Computed values

HSE06 hybrid DFT run on NaAuSe2 [No. 14] finished: computed largest spacing between adjacent energy levels near the Fermi level = 1.621 eV, computed E_LUMO − E_HOMO = 1.621 eV
DD-r²SCANH run on YSc4In2N7 [No. 12], Lu-on-Sc substitution (site 1 of 2), doped with 12.5% lutetium finished: computed largest spacing between adjacent energy levels near the Fermi level = 2.024 eV, computed E_LUMO − E_HOMO = 2.024 eV
HSE06 hybrid DFT run on SrSc2Te4 [No. 11] finished: computed largest spacing between adjacent energy levels near the Fermi level = 0.776 eV, computed E_LUMO − E_HOMO = 0.776 eV
HSE06 hybrid DFT run on W2S2SeTe [No. 156], I-on-Te substitution (site 2 of 2), 1 out of 6 (remark: doubtful) finished: computed largest spacing between adjacent energy levels near the Fermi level = 0.486 eV, total magnetic moment per cell = 1 μ_B
DFT (PBEsol) run on Ge7Si9 [Cm] (remark: doubtful: it relaxed to a cell whose proportions differ from the given one's by over 8%) finished: computed largest spacing between adjacent energy levels near the Fermi level = 0.320 eV, computed E_LUMO − E_HOMO = 0.320 eV
HSE06 hybrid DFT run on Bi2O2Te [No. 139] finished: computed largest spacing between adjacent energy levels near the Fermi level = 0.283 eV, computed E_LUMO − E_HOMO = 0.283 eV
SCAN0 run on Hg2Zn6Se5STe2 [No. 1], dopants far apart finished: computed largest spacing between adjacent energy levels near the Fermi level = 1.926 eV, computed E_LUMO − E_HOMO = 1.926 eV
revM06 run on chalcopyrite CuAlS2, Pt-on-Al substitution, 1 out of 8 finished: computed largest spacing between adjacent energy levels near the Fermi level = 1.991 eV, computed E_LUMO − E_HOMO = 0.000 eV, largest local magnetic moment (spin contribution) = 0.513 μ_B; vs measured: undoped CuAlS2 (chalcopyrite, I-42d): band gap = 3.49 eV (300 K, direct, electroreflectance)
HSE06+SOC run on CaCdI4 [C2/m] finished: computed largest spacing between adjacent energy levels near the Fermi level = 3.015 eV, computed E_LUMO − E_HOMO = 3.015 eV
DFT-LDA run on Bi2FeAlO6 [R-3], Cd substituting for Fe, 1 in 4 (remark: not the ground state) finished: computed largest spacing between adjacent energy levels near the Fermi level = 0.363 eV, computed E_LUMO − E_HOMO = 0.000 eV
HISS run on BaCeN2 [P63/mmc] finished: computed largest spacing between adjacent energy levels near the Fermi level = 1.848 eV, computed E_LUMO − E_HOMO = 1.848 eV
r2SCAN meta-GGA run on Sc2ZnVO6 [No. 1], neutral Sc vacancy (site 2 of 2), 30-atom supercell finished: computed largest spacing between adjacent energy levels near the Fermi level = 2.316 eV, computed E_LUMO − E_HOMO = 2.316 eV